Computed values

Compound	Space group	Theory	Result
hexagonal Zr3V2Ga3	P6_3/mcm	DFT-r2SCAN	zirconium 4d occupation number per atom 3.0; occupied Zr 4d band center relative to the Fermi level -1.52 eV; vanadium 3d occupation number per atom 3.8; occupied V 3d band center relative to the Fermi level -1.23 eV; gallium 4s occupation number per atom 1.1; occupied Ga 4s band center relative to the Fermi level -6.47 eV
monoclinic Tl2USnSe4	P2/m	r2SCAN+rVV10	tin 5s occupation number per atom 1.9; centre of gravity of the occupied Sn 5s states with respect to the top of the valence band -5.56 eV; tin 5p occupation number per atom 1.7; selenium 4p occupation number per atom 4.4; centre of gravity of the occupied Se 4p states with respect to the top of the valence band -2.79 eV
rhombohedral GdHBrF	R-3m	r2SCAN+rVV10	gadolinium 5d occupation number per atom 1.4; centre of gravity of the occupied Gd 5d states with respect to the top of the valence band -2.51 eV; gadolinium 4f occupation number per atom 7.1; centre of gravity of the occupied Gd 4f states with respect to the top of the valence band -3.48 eV; hydrogen 1s occupation number per atom 1.2; centre of gravity of the occupied H 1s states with respect to the top of the valence band -1.57 eV
Y2PdPtIn4	Amm2	DFT-r2SCAN	yttrium 4d occupation number per atom 2.0; occupied Y 4d band center relative to the Fermi level -2.31 eV; palladium 4d occupation number per atom 9.3; occupied Pd 4d band center relative to the Fermi level -3.40 eV; platinum 5d occupation number per atom 9.0; occupied Pt 5d band center relative to the Fermi level -3.47 eV
tetragonal La2RhPt3P4	P-4m2	DFT-r2SCAN	platinum 5d occupation number per atom 8.8; occupied Pt 5d band center relative to the Fermi level -4.48 eV; phosphorus 3p occupation number per atom 3.5; occupied P 3p band center relative to the Fermi level -4.72 eV
monoclinic Mg2In6Ga	C2/m	DFT-r2SCAN	indium 5s occupation number per atom 1.3; occupied In 5s band center relative to the Fermi level -4.90 eV; indium 5p occupation number per atom 2.0; occupied In 5p band center relative to the Fermi level -3.56 eV; gallium 4s occupation number per atom 1.5; occupied Ga 4s band center relative to the Fermi level -5.21 eV
monoclinic SnI3Cl	P2_1	r2SCAN+rVV10	tin 5s occupation number per atom 1.2; centre of gravity of the occupied Sn 5s states with respect to the top of the valence band -7.91 eV; tin 5p occupation number per atom 2.0; iodine 5p occupation number per atom 5.2; centre of gravity of the occupied I 5p states with respect to the top of the valence band -1.35 eV; chlorine 3p occupation number per atom 5.4
tetragonal Ti3Au4In	P4/mmm	DFT-r2SCAN	titanium 3d occupation number per atom 2.9; occupied Ti 3d band center relative to the Fermi level -1.79 eV; gold 5d occupation number per atom 9.6; occupied Au 5d band center relative to the Fermi level -5.19 eV; indium 5s occupation number per atom 1.3; occupied In 5s band center relative to the Fermi level -6.23 eV
orthorhombic RbKPb2F6	Amm2	DFT-r2SCAN	lead 6p occupation number per atom 0.7; centre of gravity of the occupied Pb 6p states with respect to the top of the valence band -3.58 eV; fluorine 2p occupation number per atom 5.7; centre of gravity of the occupied F 2p states with respect to the top of the valence band -3.09 eV
rhombohedral Sc4RuCu2In	R-3m	DFT-r2SCAN	scandium 3d occupation number per atom 1.9; occupied Sc 3d band center relative to the Fermi level -1.94 eV; ruthenium 4d occupation number per atom 7.6; occupied Ru 4d band center relative to the Fermi level -2.14 eV; copper 3d occupation number per atom 9.7; occupied Cu 3d band center relative to the Fermi level -3.20 eV
orthorhombic Y3Sc3IrGe2	Amm2	DFT-r2SCAN	germanium 4s occupation number per atom 1.4; occupied Ge 4s band center relative to the Fermi level -8.38 eV; germanium 4p occupation number per atom 3.4; occupied Ge 4p band center relative to the Fermi level -2.13 eV
monoclinic Rb2YAcS4	P2/m	r2SCAN+rVV10	sulfur 3p occupation number per atom 4.9; centre of gravity of the occupied S 3p states with respect to the top of the valence band -1.12 eV
half-Heusler LuNiBi	-	DFT-r2SCAN	lutetium 5d occupation number per atom 2.3; lutetium 4f occupation number per atom 14; centre of gravity of the occupied Lu 4f states with respect to the top of the valence band -5.26 eV; nickel 3d occupation number per atom 9.0; centre of gravity of the occupied Ni 3d states with respect to the top of the valence band -2.07 eV; bismuth 6s occupation number per atom 1.6
triclinic C34H28Cl4Cu2N2O8	P-1	r2SCAN+rVV10	nitrogen 2p occupation number per atom 3.2; centre of gravity of the occupied N 2p states with respect to the top of the valence band -4.86 eV; hydrogen 1s occupation number per atom 0.7; centre of gravity of the occupied H 1s states with respect to the top of the valence band -6.18 eV; copper 3d occupation number per atom 9.2; centre of gravity of the occupied Cu 3d states with respect to the top of the valence band -2.38 eV
monoclinic AgAuZn4	C2/m	DFT-r2SCAN	silver 4d occupation number per atom 9.9; occupied Ag 4d band center relative to the Fermi level -5.60 eV; gold 5d occupation number per atom 9.8; occupied Au 5d band center relative to the Fermi level -5.38 eV; zinc 3d occupation number per atom 10; occupied Zn 3d band center relative to the Fermi level -7.98 eV
trigonal HgBiAs	P3m1	r2SCAN+rVV10	mercury 5d occupation number per atom 9.9; occupied Hg 5d band center relative to the Fermi level -7.16 eV; bismuth 6s occupation number per atom 1.9; occupied Bi 6s band center relative to the Fermi level -11.16 eV; bismuth 6p occupation number per atom 3.0; occupied Bi 6p band center relative to the Fermi level -3.52 eV
Tl2ZrI4Cl2	C2/m	r2SCAN+rVV10	thallium 6s occupation number per atom 2.0; centre of gravity of the occupied Tl 6s states with respect to the top of the valence band -4.08 eV; thallium 6p occupation number per atom 0.8; zirconium 4d occupation number per atom 2.5; iodine 5p occupation number per atom 5.2; centre of gravity of the occupied I 5p states with respect to the top of the valence band -1.40 eV
LiCa2Al	Fm-3m	DFT-r2SCAN	aluminum 3p occupation number per atom 3.7; occupied Al 3p band center relative to the Fermi level -0.90 eV
tetragonal PdZn2Al	P4/mmm	DFT-r2SCAN	palladium 4d occupation number per atom 9.5; occupied Pd 4d band center relative to the Fermi level -4.07 eV; zinc 3d occupation number per atom 10; occupied Zn 3d band center relative to the Fermi level -8.08 eV; aluminum 3p occupation number per atom 3.0; occupied Al 3p band center relative to the Fermi level -4.12 eV
monoclinic Ni5As	C2/m	DFT-r2SCAN	nickel 3d occupation number per atom 8.9; occupied Ni 3d band center relative to the Fermi level -2.02 eV; arsenic 4s occupation number per atom 1.6; occupied As 4s band center relative to the Fermi level -12.97 eV; arsenic 4p occupation number per atom 3.7; occupied As 4p band center relative to the Fermi level -5.88 eV
orthorhombic Rh5IrAl6	Cmmm	DFT-r2SCAN	rhodium 4d occupation number per atom 8.5; occupied Rh 4d band center relative to the Fermi level -3.64 eV; iridium 5d occupation number per atom 8.2; occupied Ir 5d band center relative to the Fermi level -3.93 eV; aluminum 3p occupation number per atom 2.1; occupied Al 3p band center relative to the Fermi level -5.02 eV
triclinic C8H24N4O20P4	P-1	r2SCAN+rVV10	oxygen 2p occupation number per atom 4.9; centre of gravity of the occupied O 2p states with respect to the top of the valence band -2.99 eV; nitrogen 2p occupation number per atom 3.9; centre of gravity of the occupied N 2p states with respect to the top of the valence band -6.63 eV
hexagonal CaRh3Ga2	P6/mmm	DFT-r2SCAN	rhodium 4d occupation number per atom 8.5; occupied Rh 4d band center relative to the Fermi level -2.14 eV; gallium 4s occupation number per atom 1.2; occupied Ga 4s band center relative to the Fermi level -6.88 eV; gallium 4p occupation number per atom 2.1; occupied Ga 4p band center relative to the Fermi level -3.23 eV
tetragonal Sr5Zn3	P4/mmm	DFT-r2SCAN	zinc 3d occupation number per atom 10; occupied Zn 3d band center relative to the Fermi level -7.13 eV